{"formula": "a free-standing (111) film of 5 cation layers cut from monoclinic (P21/c) ZrO2", "case": "bare", "xc": "one-shot HSE06 on r2SCAN+rVV10 orbitals and geometries", "remark": "not checked against measurements; the k-mesh can miss a band edge", "ionization energy averaged over both surfaces [eV]": 7.86, "average electron affinity (EA) of the top and bottom surfaces [eV]": 2.43, "calculated band gap (counting any surface states) [eV]": 5.42}
{"formula": "unsupported 7-cation-layer HfO2 (100) slab cleaved from the monoclinic P21/c phase", "case": "bare", "xc": "one-shot HSE06 on r2SCAN+rVV10 orbitals and geometries", "remark": "not checked against measurements; the k-mesh can miss a band edge", "E_vac − E_VBM at the surface with the higher E_vac [eV]": 8.28, "depth of the valence band maximum below the lower of the two surface vacuum levels [eV]": 8.04, "χ (face with higher E_vac) [eV]": 2.88, "electron affinity χ at the face with the lower vacuum level [eV]": 2.64, "calculated band gap (counting any surface states) [eV]": 5.40}
{"formula": "unsupported ultrathin film of rutile-phase TiO2 (P42/mnm) consisting of 4 cation planes parallel to (110)", "case": "at -2% biaxial strain, bare", "xc": "one-shot HSE06 on r2SCAN+rVV10 orbitals and geometries", "remark": "not checked against measurements; the k-mesh can miss a band edge", "ionization energy averaged over both surfaces [eV]": 8.58}
{"formula": "free-standing (110) slab of tetragonal (P42/nmc) Hf0.5Zr0.5O2 with 6 cation layers", "case": "indexed on a 3.6 × 3.6 × 5.2 Å cell, Hf and Zr in alternate planes, bare", "xc": "r2SCAN+rVV10", "remark": "not checked against measurements; it may have no barrier to the lower form; only metastable; the k-mesh can miss a band edge", "ionization energy averaged over both surfaces [eV]": 7.44, "average electron affinity (EA) of the top and bottom surfaces [eV]": 3.66, "calculated band gap (counting any surface states) [eV]": 3.77}
{"formula": "free-standing (100) film of 8 cation layers cut from body-centred tetragonal (P42/mnm) GaN", "case": "indexed on a 5.5 × 5.5 × 3.2 Å cell, bare", "xc": "one-shot HSE06 on r2SCAN+rVV10 orbitals and geometries", "remark": "this method missed its lab check; the k-mesh can miss a band edge", "ionisation potential from the bulk valence band maximum averaged over the two faces [eV]": 6.48}
{"formula": "isolated slab of 6 cation layers cut parallel to the (-201) plane of β-Ga2O3 (space group C2/m)", "case": "indexed on a 12.2 × 3.0 × 5.8 Å cell, 2×1 cell, with 1 NH3 taken up on each face per 45 Å² cell", "xc": "one-shot HSE06 on r2SCAN+rVV10 orbitals and geometries", "remark": "this method missed its lab check; sensitive to the arrangement of H; the k-mesh can miss a band edge", "IP (bulk VBM, higher-vacuum-level side) [eV]": 6.26, "ionization energy from the bulk VBM at the surface with the lower vacuum level [eV]": 6.21}
{"formula": "free-standing α-PbO2-type (Pbcn) SnO2(100) slab with 8 cation layers", "case": "indexed on a 4.7 × 5.7 × 5.2 Å cell, bare", "xc": "one-shot HSE06 on r2SCAN+rVV10 orbitals and geometries", "remark": "this method missed its lab check; the k-mesh can miss a band edge", "ionisation potential from the bulk valence band maximum averaged over the two faces [eV]": 9.75}
{"formula": "isolated slab with 6 metal-atom layers built from bulk ferroelectric Pca21 ZrO2 in the (100) orientation", "case": "polar axis c, 1×2 cell, bare, doped with 1 Ge for Zr per 51 Å² cell, dopants in the outermost cation layer", "xc": "one-shot HSE06 on r2SCAN+rVV10 orbitals and geometries", "remark": "not checked against measurements; the k-mesh can miss a band edge", "ionization potential (IP) at the face nearest the dopants [eV]": 8.32, "energy from the valence band maximum to the vacuum level at the far face [eV]": 8.35, "electron affinity (EA) at the face closest to the dopants [eV]": 3.09, "electron affinity of the far surface [eV]": 3.12, "calculated band gap (counting any surface states) [eV]": 5.23}